According to r2SCAN meta-GGA, Ti3Hf3C4 (P3m1) (on the lattice of Ti3V3C4) has a mean nearest-neighbour distance of 2.070 Å and a mean first-shell distance at the Hf site of 2.189 Å. At the rev-vdW-DF2 level, CMn2O2P2 (C2/m, #12) shows a net magnetization of 0.0 μB/atom. According to TM, VMnCoGe (P4mm) has a DOS near EF (about ±0.2 eV) of 0.775 states/eV per atom and a ⟨vF⟩ of 2.175 10⁵ m/s. According to PET-OMat-S (machine-learned potential), HfPd2In (P4/mmm) (+1.5% uniaxial strain along [100], other dimensions held) (remark: without LO-TO splitting) has a maximum zone-center phonon frequency (no LO-TO splitting) of 147 cm⁻¹. According to r2SCANh, RbSe4TlY2 (P-6m2, #187) (+2% biaxial strain in the (11-20) plane) has a calculated minimum direct band gap of 3.618 eV. At the mTASK level, HfMoO8TiZr (P222, #16) shows a maximum site-projected spin moment of 1.773 Bohr magnetons. At the r2SCAN meta-GGA level, MoTa3W2 (Cmmm, #65) shows a unit cell dimension a of 4.574 Å, a unit cell dimension b of 13.67 Å, a lattice parameter c of 6.445 Å, a mass per unit volume of 16.59 g cm⁻³, a mean nearest-neighbour distance of 2.787 Å and a shortest W–neighbor distance in the first coordination shell of 2.789 Å. According to HSE06+D3(BJ), HfPt2Se8V (P2/m, #10) (no spin) has a calculated E_gap of 0.0 eV. According to HLE17, SrPb2SnTe3S (Pm) (remark: doubtful) has a directional harmonic mean hole mass ⟨1/mh*⟩⁻¹ of 0.217 m_0. At the HSE06+D3(BJ) level, Pt3S6Se4V2 (P3m1, #156) (on the lattice of Nb2Pt3S6Se4) shows a net magnetization of 0.1 μB/atom. According to r2SCAN meta-GGA, Ga2MgPt4Zr (Amm2, #38) has a formation energy of -0.9 eV per atom. At the rVV10+SOC level, Nb2Pt2Se5Te3 (P3m1, #156) shows a DOS near EF (about ±0.4 eV) of 0.519 states/eV per atom. At the MACE-MPA-0 (machine-learned potential) level, C4NbW2Zr (Imma, #74) (Imma order with 46% unlike pairs) shows a formation energy of -0.3 eV per atom. At the PET-OMAD-S (machine-learned potential) level, Sc2Ir (I4/mcm) shows a lowest zone-centre optic mode frequency (negative when imaginary) of 101.4 cm⁻¹. At the r2SCAN meta-GGA level, Ba2CoO6Ru (Fm-3m, #225) (remark: doubtful: it includes the strain energy of another functional's geometry) shows a formation energy of -2.1 eV per atom. At the PBEsol+SOC level, Co3NiSi4Ta2 (P-4m2, #115) (remark: doubtful) shows a DOS near EF (about ±0.2 eV) of 0.517 states/eV per atom.